Relaxed structures from a DFT study of interstitial Ni at the As core of the perfect 60° dislocation in GaAs (F-43m)

They can include metastable forms and reference structures, such as a clean host or a free molecule. Learned potentials proposed many of the starting structures, and made any amorphous part.

The defect in the dipole's cell (As288Ga288Ni, charge +1, net moment 1 μB), relaxed in r2SCAN:
577
Lattice="18.9511 -19.7375 -0.8986 22.6495 19.7375 0.508 0 0 16.0337" pbc="T T T"
As 24.825 -0.433 -0.228
As 23.018 -3.709 0.012
Ga 18.392 -2.904 0.013
Ga 25.326 -2.868 0.015
Ga 23.188 -6.171 0.142
As 16.083 -3.663 0.057
As 20.646 -16.86 0.211
Ga 23.024 -16.025 0.207
As 23.191 -13.558 0.237
As 25.609 -10.274 0.232
Ga 20.937 -9.456 0.225
As 20.879 -6.995 0.164
As 27.96 -6.919 0.207
As 30.338 -3.434 0.189
Ga 16.126 -16.043 0.269
As 16.281 -13.587 0.328
Ga 25.554 -12.764 0.252
Ga 18.584 -12.746 0.267
As 18.631 -10.287 0.269
Ga 27.955 -9.438 0.271
As 13.956 -7.151 0.327
Ga 16.283 -6.246 0.253
Ga 30.302 -5.991 0.272
Ga 14.106 -9.597 0.405
Ga 11.63 -2.979 0.375
As 11.12 -0.614 0.367
As 11.786 -10.287 0.511
Ga 32.878 -2.739 0.494
Ga 9.469 -6.357 0.603
As 7.161 -7.046 0.723
As 9.474 -3.976 0.743
As 40.427 -0.439 0.665
As 33.503 -0.317 0.738
Ga 35.914 0.442 0.694
As 36.463 2.867 0.839
Ga 5.166 -2.856 0.875
Ni 14.347 -4.934 1.049
Ga 1.196 0.442 1.048
Ga 32.141 3.969 1.008
Ga 34.445 7.036 0.961
As 5.701 -0.439 1.075
Ga 8.12 0.335 1.063
As 8.816 2.745 1.137
As 29.904 3.113 1.144
As 32.131 6.359 1.06
Ga 27.564 7.076 1.24
Ga 29.817 10.283 1.163
Ga 11.348 3.456 1.265
As 11.313 6.005 1.25
Ga 13.651 6.925 1.327
As 13.658 9.445 1.275
As 27.526 9.497 1.258
Ga 16.003 10.271 1.349
Ga 25.329 13.588 1.34
Ga 25.447 3.743 1.412
As 18.406 6.151 1.407
As 25.316 6.188 1.354
Ga 20.713 6.98 1.403
As 20.67 9.442 1.376
Ga 22.974 10.279 1.351
As 23.026 12.736 1.38
As 16.064 12.759 1.354
Ga 18.424 13.555 1.397
As 25.501 16.04 1.42
As 14.43 -0.495 1.544
As 16.253 2.838 1.461
As 23.212 2.859 1.505
Ga 18.559 3.686 1.493
As 18.621 16.02 1.459
Ga 20.995 16.861 1.466
Ga 16.684 0.392 1.667
Ga 23.622 0.421 1.732
As 21.364 -0.443 1.751
As 28.275 -0.356 1.774
As 19.528 -3.73 2.049
Ga 21.806 -2.88 1.988
As 26.607 -3.655 2.063
Ga 14.997 -2.81 2.134
Ga 28.952 -2.769 2.122
Ga 30.27 0.906 2.067
Ga 19.538 -16.024 2.223
Ga 22.043 -12.735 2.243
As 22.098 -10.269 2.232
Ga 24.428 -9.453 2.226
As 17.435 -7.033 2.248
As 24.392 -6.976 2.163
Ga 19.716 -6.184 2.166
Ga 26.72 -6.135 2.186
As 17.203 -16.887 2.261
As 19.713 -13.565 2.265
As 29.119 -10.316 2.294
Ga 17.509 -9.48 2.29
As 31.477 -6.886 2.307
Ga 15.189 -12.754 2.354
As 15.225 -10.316 2.411
Ga 12.87 -6.349 2.438
As 12.739 -3.811 2.366
Ga 10.647 -9.515 2.543
Ga 33.854 -6.123 2.454
As 34.015 -3.637 2.505
As 10.595 -7.107 2.593
Ga 36.451 -2.864 2.569
As 36.97 -0.433 2.687
Ga 39.352 0.417 2.678
Ga 6.071 -6.207 2.753
Ga 8.455 -3.089 2.79
Ga 32.572 0.73 2.786
As 6.156 -3.776 2.854
Ga 35.465 3.785 2.863
As 35.541 6.21 2.945
As 2.268 -0.415 3.047
As 33.173 3.086 2.981
As 9.041 -0.725 3.09
Ga 4.643 0.44 3.077
As 5.202 2.865 3.107
Ga 7.649 3.624 3.137
Ga 31 7.119 3.089
As 30.971 9.523 3.145
Ga 28.763 3.907 3.166
As 7.759 6.114 3.162
As 28.721 6.315 3.227
Ga 10.137 6.893 3.233
As 12.661 2.718 3.312
As 24.114 9.456 3.347
Ga 12.488 10.32 3.259
Ga 26.395 10.306 3.278
As 26.424 12.741 3.327
Ga 13.142 0.259 3.444
As 26.6 2.916 3.423
Ga 14.988 3.638 3.425
As 14.878 6.123 3.354
As 21.884 6.16 3.413
Ga 17.207 6.966 3.398
Ga 24.163 7.007 3.362
As 17.18 9.443 3.361
Ga 19.509 10.262 3.38
As 19.571 12.728 3.398
Ga 21.9 13.563 3.394
Ga 24.43 16.89 3.44
As 19.768 2.86 3.522
Ga 22.043 3.705 3.494
As 22.096 16.021 3.46
As 17.902 -0.439 3.722
Ga 20.165 0.415 3.715
Ga 27.046 0.5 3.725
As 24.825 -0.431 3.78
As 23.02 -3.708 4.023
Ga 18.349 -2.867 4.025
Ga 25.327 -2.867 4.023
As 16.109 -3.737 4.122
As 20.645 -16.86 4.22
Ga 23.024 -16.024 4.216
As 23.191 -13.558 4.246
As 25.609 -10.273 4.24
Ga 20.939 -9.457 4.238
As 20.881 -6.996 4.181
As 27.96 -6.919 4.215
Ga 16.266 -6.187 4.23
Ga 23.188 -6.171 4.152
As 30.338 -3.434 4.197
Ga 16.127 -16.047 4.28
As 16.284 -13.593 4.344
Ga 25.554 -12.764 4.26
Ga 18.586 -12.75 4.281
As 18.637 -10.294 4.291
Ga 27.955 -9.437 4.279
Ga 30.302 -5.991 4.281
Ga 14.072 -9.5 4.419
As 14.022 -7.078 4.422
As 11.139 -0.666 4.373
As 11.785 -10.29 4.524
Ga 11.638 -3.034 4.471
Ga 32.878 -2.739 4.503
Ga 9.464 -6.371 4.64
As 7.155 -7.051 4.734
As 40.426 -0.439 4.673
As 33.502 -0.317 4.746
Ga 35.913 0.443 4.703
As 9.459 -3.99 4.752
As 36.462 2.866 4.848
Ga 5.166 -2.854 4.884
Ga 32.139 3.969 5.017
Ga 34.445 7.039 4.971
As 5.706 -0.437 5.081
Ga 8.128 0.335 5.074
Ga 1.196 0.442 5.057
As 8.819 2.746 5.146
As 32.132 6.359 5.07
As 29.903 3.111 5.152
Ga 27.564 7.076 5.25
Ga 29.815 10.279 5.174
Ga 11.35 3.461 5.278
As 11.313 6.008 5.259
Ga 13.651 6.925 5.335
As 13.658 9.446 5.283
As 27.523 9.495 5.266
Ga 25.33 13.589 5.348
Ga 25.448 3.744 5.421
As 18.407 6.154 5.416
As 25.316 6.189 5.362
Ga 20.713 6.983 5.412
As 20.671 9.444 5.385
Ga 16.003 10.271 5.357
Ga 22.975 10.281 5.359
As 23.027 12.737 5.388
As 16.064 12.759 5.362
Ga 18.424 13.555 5.405
As 25.502 16.041 5.428
As 16.254 2.839 5.472
As 23.213 2.862 5.513
Ga 18.557 3.69 5.501
As 18.621 16.02 5.467
Ga 20.995 16.862 5.474
As 14.444 -0.534 5.557
Ga 16.677 0.394 5.679
Ga 23.624 0.424 5.742
As 21.367 -0.438 5.76
As 28.275 -0.357 5.782
As 19.529 -3.715 6.042
Ga 21.804 -2.877 5.997
As 26.607 -3.655 6.072
Ga 14.937 -2.911 6.101
Ga 28.952 -2.769 6.13
Ga 30.27 0.905 6.075
Ga 19.539 -16.026 6.234
As 22.099 -10.269 6.244
Ga 24.428 -9.452 6.235
As 17.421 -7.008 6.237
As 24.392 -6.976 6.172
Ga 19.702 -6.171 6.172
Ga 26.719 -6.135 6.195
As 17.204 -16.889 6.271
As 19.714 -13.567 6.278
Ga 22.043 -12.735 6.253
As 29.119 -10.314 6.302
Ga 17.488 -9.457 6.291
As 31.477 -6.886 6.316
Ga 15.186 -12.741 6.36
As 15.21 -10.307 6.398
Ga 12.866 -6.278 6.433
As 12.766 -3.864 6.424
Ga 33.855 -6.122 6.462
As 34.015 -3.637 6.514
Ga 10.637 -9.525 6.552
As 10.61 -7.126 6.609
Ga 36.452 -2.864 6.578
As 36.97 -0.433 6.696
Ga 39.352 0.416 6.687
Ga 6.068 -6.206 6.763
Ga 8.454 -3.087 6.805
Ga 32.572 0.73 6.795
As 6.155 -3.774 6.862
Ga 35.464 3.787 6.872
As 33.173 3.086 6.99
As 35.542 6.21 6.954
As 9.045 -0.722 7.099
As 2.269 -0.414 7.055
Ga 4.646 0.439 7.084
As 5.203 2.865 7.116
Ga 7.649 3.624 7.145
Ga 30.996 7.114 7.098
Ga 28.762 3.904 7.174
As 7.759 6.115 7.17
As 28.719 6.311 7.236
Ga 10.137 6.896 7.242
As 30.964 9.516 7.156
As 12.665 2.714 7.316
Ga 12.489 10.321 7.267
Ga 26.394 10.306 7.286
As 26.422 12.742 7.335
Ga 13.142 0.247 7.436
As 26.599 2.914 7.431
Ga 14.987 3.642 7.432
As 14.879 6.126 7.363
As 21.884 6.161 7.421
Ga 17.208 6.968 7.407
Ga 24.163 7.008 7.37
As 17.181 9.445 7.37
As 24.114 9.456 7.356
Ga 19.51 10.264 7.389
As 19.571 12.729 7.406
Ga 21.899 13.563 7.402
Ga 24.43 16.89 7.448
As 19.768 2.86 7.53
Ga 22.042 3.706 7.502
As 22.096 16.021 7.468
As 17.901 -0.442 7.728
Ga 20.162 0.415 7.721
Ga 27.046 0.499 7.734
As 24.825 -0.432 7.789
As 23.021 -3.707 8.03
Ga 18.342 -2.873 8.02
Ga 25.326 -2.868 8.032
As 16.107 -3.751 8.108
As 20.646 -16.861 8.23
Ga 23.025 -16.025 8.224
As 25.61 -10.273 8.249
Ga 20.932 -9.452 8.243
As 20.876 -6.991 8.184
As 27.959 -6.918 8.224
Ga 16.27 -6.192 8.243
Ga 23.184 -6.17 8.16
As 30.339 -3.434 8.206
Ga 16.126 -16.042 8.288
As 16.281 -13.588 8.349
As 23.192 -13.558 8.255
Ga 25.554 -12.763 8.269
Ga 18.582 -12.741 8.286
As 18.627 -10.282 8.29
Ga 27.955 -9.437 8.288
Ga 30.302 -5.99 8.289
Ga 14.071 -9.488 8.411
As 14.018 -7.065 8.408
Ga 11.636 -3.013 8.434
As 11.135 -0.64 8.396
As 11.787 -10.291 8.531
Ga 32.878 -2.739 8.511
Ga 9.465 -6.368 8.637
As 7.156 -7.05 8.741
As 40.427 -0.44 8.682
Ga 35.913 0.443 8.711
As 9.466 -3.985 8.762
As 33.502 -0.318 8.755
Ga 5.165 -2.854 8.892
As 36.462 2.867 8.855
Ga 32.139 3.969 9.026
Ga 34.445 7.04 8.979
As 5.705 -0.438 9.089
Ga 8.127 0.337 9.079
Ga 1.196 0.441 9.066
As 32.132 6.358 9.078
As 8.819 2.748 9.153
As 29.903 3.111 9.161
Ga 29.811 10.28 9.182
Ga 11.35 3.461 9.277
As 11.314 6.009 9.265
Ga 13.651 6.927 9.343
Ga 27.563 7.075 9.258
As 13.658 9.447 9.292
As 27.522 9.495 9.274
Ga 25.447 3.744 9.429
As 18.407 6.154 9.424
As 25.315 6.188 9.37
Ga 20.713 6.983 9.42
As 20.67 9.444 9.393
Ga 16.003 10.272 9.366
Ga 22.975 10.281 9.368
As 23.025 12.737 9.397
As 16.064 12.76 9.371
Ga 18.425 13.556 9.414
Ga 25.326 13.589 9.356
As 25.501 16.041 9.436
As 16.253 2.84 9.478
As 23.212 2.861 9.521
Ga 18.557 3.69 9.508
As 18.621 16.02 9.476
Ga 20.996 16.86 9.483
As 14.443 -0.534 9.553
Ga 16.673 0.394 9.681
Ga 23.623 0.423 9.749
As 21.366 -0.438 9.766
As 28.275 -0.357 9.791
As 19.526 -3.714 10.044
Ga 21.801 -2.877 10.003
As 26.608 -3.655 10.08
Ga 14.929 -2.917 10.079
Ga 28.952 -2.77 10.138
Ga 30.27 0.904 10.084
Ga 19.538 -16.022 10.242
As 22.097 -10.268 10.248
Ga 24.427 -9.452 10.243
As 17.423 -7.009 10.249
As 24.39 -6.976 10.179
Ga 19.702 -6.168 10.179
Ga 26.718 -6.135 10.204
As 17.204 -16.889 10.277
As 19.711 -13.561 10.284
Ga 22.042 -12.734 10.26
As 29.119 -10.315 10.311
Ga 17.486 -9.457 10.298
As 31.477 -6.886 10.324
Ga 15.184 -12.735 10.364
As 15.205 -10.3 10.397
Ga 12.863 -6.263 10.414
As 12.751 -3.85 10.408
Ga 33.855 -6.122 10.471
As 34.015 -3.637 10.522
Ga 10.636 -9.521 10.554
As 10.609 -7.122 10.609
Ga 36.452 -2.864 10.586
As 36.97 -0.433 10.704
Ga 39.353 0.416 10.695
Ga 6.063 -6.206 10.767
Ga 8.453 -3.089 10.807
Ga 32.572 0.73 10.803
As 6.154 -3.776 10.87
Ga 35.464 3.786 10.88
As 33.173 3.086 10.998
As 35.542 6.209 10.961
As 9.04 -0.722 11.105
As 2.268 -0.416 11.063
Ga 4.644 0.438 11.091
As 5.204 2.865 11.124
Ga 30.996 7.115 11.105
Ga 7.649 3.625 11.151
Ga 28.761 3.904 11.182
As 7.76 6.116 11.178
As 28.718 6.311 11.244
Ga 10.138 6.895 11.249
As 30.964 9.517 11.163
As 12.662 2.72 11.318
Ga 12.489 10.321 11.275
Ga 26.393 10.305 11.295
As 26.419 12.741 11.343
Ga 13.126 0.256 11.417
As 26.598 2.914 11.44
Ga 14.987 3.641 11.437
As 14.879 6.126 11.371
As 21.884 6.16 11.429
Ga 17.208 6.967 11.415
Ga 24.162 7.007 11.378
As 17.181 9.444 11.379
As 24.113 9.455 11.365
Ga 19.51 10.263 11.398
As 19.571 12.728 11.416
Ga 21.9 13.562 11.412
As 19.768 2.86 11.537
Ga 22.042 3.705 11.509
As 22.097 16.02 11.478
Ga 24.431 16.889 11.457
As 17.9 -0.439 11.732
Ga 20.162 0.415 11.728
Ga 27.044 0.498 11.742
As 24.824 -0.433 11.797
As 23.021 -3.709 12.035
Ga 18.339 -2.87 12.018
Ga 25.327 -2.868 12.04
As 16.101 -3.74 12.097
As 20.646 -16.86 12.236
Ga 23.025 -16.025 12.232
Ga 20.934 -9.453 12.25
As 20.875 -6.993 12.19
As 27.96 -6.919 12.232
Ga 16.26 -6.178 12.242
Ga 23.184 -6.171 12.168
As 30.338 -3.434 12.214
Ga 16.126 -16.045 12.293
As 16.283 -13.59 12.35
As 23.191 -13.558 12.262
Ga 25.554 -12.764 12.277
Ga 18.582 -12.738 12.296
As 18.626 -10.278 12.299
As 25.609 -10.273 12.257
Ga 27.955 -9.438 12.296
Ga 30.302 -5.991 12.298
Ga 14.066 -9.483 12.408
As 14.012 -7.06 12.392
Ga 11.639 -3.011 12.426
As 11.132 -0.637 12.398
As 11.785 -10.291 12.534
Ga 32.878 -2.739 12.52
Ga 9.455 -6.365 12.63
As 7.15 -7.05 12.745
As 40.427 -0.439 12.69
Ga 35.913 0.443 12.72
As 9.469 -3.983 12.766
As 33.502 -0.318 12.764
Ga 5.166 -2.856 12.9
As 36.463 2.866 12.864
Ga 32.139 3.969 13.033
Ga 34.445 7.039 12.985
As 5.702 -0.438 13.097
Ga 8.121 0.34 13.081
Ga 1.196 0.441 13.073
As 32.132 6.358 13.086
As 8.817 2.749 13.16
As 29.903 3.111 13.169
Ga 29.814 10.28 13.189
Ga 11.348 3.461 13.283
As 11.314 6.008 13.274
Ga 27.562 7.074 13.266
As 13.658 9.446 13.3
As 27.523 9.494 13.283
Ga 25.446 3.742 13.438
As 18.407 6.153 13.433
As 25.314 6.186 13.379
Ga 13.651 6.926 13.351
Ga 20.713 6.981 13.429
As 20.67 9.442 13.402
Ga 16.003 10.271 13.374
Ga 22.974 10.279 13.377
As 23.026 12.736 13.406
As 16.064 12.76 13.38
Ga 18.424 13.555 13.422
Ga 25.329 13.588 13.365
As 25.501 16.04 13.446
As 14.431 -0.505 13.54
As 16.254 2.84 13.487
As 23.211 2.859 13.529
Ga 18.558 3.688 13.516
As 18.621 16.02 13.484
Ga 20.995 16.861 13.492
Ga 16.675 0.393 13.685
As 21.364 -0.442 13.773
As 28.275 -0.357 13.799
Ga 23.622 0.422 13.758
As 19.529 -3.722 14.039
Ga 14.919 -2.873 14.05
Ga 21.806 -2.88 14.008
As 26.607 -3.656 14.089
Ga 28.952 -2.77 14.147
Ga 30.269 0.905 14.092
Ga 19.538 -16.025 14.248
As 24.392 -6.977 14.187
Ga 19.706 -6.173 14.188
Ga 26.719 -6.135 14.212
As 17.203 -16.887 14.286
As 19.713 -13.565 14.289
Ga 22.043 -12.735 14.267
As 22.098 -10.269 14.256
As 29.119 -10.316 14.319
Ga 17.491 -9.452 14.311
Ga 24.428 -9.453 14.251
As 17.411 -6.992 14.255
As 31.477 -6.886 14.333
Ga 15.188 -12.749 14.366
As 15.214 -10.31 14.387
Ga 12.843 -6.268 14.387
As 12.758 -3.846 14.412
Ga 33.854 -6.123 14.479
As 34.015 -3.638 14.531
Ga 10.641 -9.52 14.557
As 10.594 -7.121 14.605
Ga 36.451 -2.864 14.595
As 36.97 -0.433 14.713
Ga 39.353 0.417 14.703
Ga 6.069 -6.207 14.776
Ga 8.456 -3.088 14.81
Ga 32.571 0.73 14.812
As 6.157 -3.776 14.88
Ga 35.464 3.785 14.888
As 33.173 3.086 15.006
As 35.542 6.21 14.969
As 9.031 -0.717 15.109
As 2.268 -0.415 15.072
Ga 4.644 0.439 15.1
As 5.203 2.865 15.132
Ga 30.997 7.115 15.112
Ga 7.649 3.624 15.161
Ga 28.762 3.905 15.191
As 7.759 6.114 15.187
As 30.968 9.517 15.171
As 12.664 2.724 15.329
As 28.719 6.312 15.252
Ga 10.138 6.893 15.258
Ga 12.488 10.32 15.284
Ga 26.393 10.304 15.303
Ga 13.119 0.26 15.414
As 26.599 2.914 15.448
Ga 14.991 3.643 15.446
As 14.879 6.126 15.38
As 21.881 6.153 15.438
Ga 17.208 6.967 15.423
Ga 24.16 7.003 15.387
As 17.18 9.444 15.387
As 24.113 9.452 15.373
Ga 19.51 10.263 15.406
As 19.571 12.728 15.424
As 26.423 12.74 15.353
Ga 21.9 13.563 15.42
As 19.76 2.846 15.547
Ga 22.038 3.695 15.519
As 22.096 16.021 15.486
Ga 24.43 16.889 15.465
As 17.886 -0.47 15.742
Ga 20.155 0.397 15.737
Ga 27.045 0.498 15.75
